We ran DFT (r2SCAN) on Al₆PAs₅ (P-4m2) (remark: without LO-TO splitting) and found that its top optical phonon is 441 cm-1.

We ran DFT (r2SCAN) on TaNb2Cr2Mo (Cmmm) (+2.4% biaxial strain in the (010) plane, other dimensions held) and found that its lowest optical phonon at the zone centre (negative if imaginary) is 59.89 cm⁻¹.